Crystal; Case; Functional; Remark; Result
clean GaAs(110) slab; "surface As atom (bonded to 2 Ga, and to O of the adsorbate; 1.3 Å above the adsorbate-free surface's top heavy atom) beside intact adsorbed O3, at a coverage of 0.74/nm²"; HSE06 ΔSCF on r2SCAN+rVV10 geometries; "its lab check passed, but had no case like this; at best metastable, as a reacted form is lower; a bond of the surface opens"; As 3d5/2 BE shift from the substrate signal 0.77 eV
bare Cu(111); As atom (bonded to 2 H and C, and to Cu of the surface) of intact adsorbed AsH2(tBu), coverage 1.14 per nm²; PBEsol ΔSCF on r2SCAN+rVV10 geometries; not checked against measurements; core-level As 3d5/2 binding-energy shift (relative to As bonded to 2 H and C in gaseous AsH2(tBu), after adding the adsorbate-free surface's work function) -0.65 eV
bare In0.5Ga0.5As(110); As atom (bonded to 3 H, and to Ga of the surface) of intact adsorbed AsH3, coverage 0.69 per nm²; HSE06 ΔSCF on r2SCAN+rVV10 geometries; "not checked against measurements; the alloy is an ordered stand-in"; As 3d5/2 binding energy shift relative to As bonded to 3 H in gas-phase AsH₃ -0.92 eV
amorphous Al2O3 with 7.2 F per nm²; As atom (bonded to 3 H, and to Al of the surface) of intact adsorbed AsH3, coverage 0.90 per nm²; r2SCAN ΔSCF on r2SCAN+rVV10 geometries; "not checked against measurements; one small patch, and a learned potential made the glass; the surface is metastable, as it has a lower form"; "As 3d5/2 binding energy shift relative to As bonded to 3 H in gas-phase AsH₃ 1.14 eV; initial-state term of ΔEB(As 3d5/2) relative to As attached to 3 H in AsH₃ gas 2.20 eV; screening contribution to the As 3d5/2 binding energy shift with respect to As bound to 3 H atoms in gaseous AsH₃ -1.06 eV"